Simulation summary

Formula	Space group	Method	Mean electron mass [electron masses]
tetragonal AlGaN4Sc2	P4/mmm, tetragonal	HLE17	0.31
monoclinic LaO6Sr2Ta	C2/m, monoclinic	optB88-vdW	0.79